DFT results

Crystal; System; Functional; Remark; Result
wz-AlN:In,La with 8.33% In and 8.33% La as percentages of all cation sites; stress-free, one quasi-random Al40In4La4N48 cell; r2SCAN; the same calculation in r2SCAN+rVV10 missed its lab check; electromechanical coupling factor kt² 5.7 %
SiCl3CH3* -> SiCl2CH3* + Cl* on δ-Ni2Si(100) with Ni termination, in the b < a < c setting; -; harmonic transition-state theory on r²SCAN+rVV10//rev-vdW-DF2; the same calculation in rev-vdW-DF2 missed its lab check on barriers; "log10(kf/s⁻¹) at 200 °C 6.1; log10(kf/s⁻¹) at 300 °C 7.1; log10(kf/s⁻¹) at 400 °C 7.9; log10 kb (s⁻¹ per site, unit coverages) at 300 °C -2.8; reactive sticking coefficient at 300 °C (log10) 0.0"